First-principles data

crystal & symmetry & system & functional & result \\
\hline
rhombohedral CaMgSe2 & R-3m & - & PBEsol & electron effective mass m* 0.41 m_0 \\
tetragonal Ca3Ga2O6 & I4/mmm & at 9 GPa & r2SCAN+D3(BJ)-ATM & theoretical band gap 2.59 eV \\
SrZn2 & P4/nmm & - & HSE06 & N(E) within ~0.2 eV of EF 0.546 states/eV per atom \\
rhombohedral strontium stannate & R-3c & - & PBEsol & lowest zone-centre optic mode frequency (negative when imaginary) -32.61 1/cm \\
orthorhombic silicon carbide & Cmmm & under biaxial strain of +0.8% in the (001) plane & r2SCAN+D3(BJ) & lowest zone-centre optic mode frequency (negative when imaginary) 258.7 1/cm \\
monoclinic Sc2In3GaN6 & C2/m & - & HSE06 & theoretical smallest valence-to-conduction band gap at the same k-point 2.955 eV \\
HgIn2Te2Se2 & P2 & - & PBEsol & atomic volume 31.6 Å³/atom \\
cubic TaNb6Pd & Pm-3 & - & BEEF-vdW & N(E) within ~0.2 eV of EF 1.445 states/eV per atom \\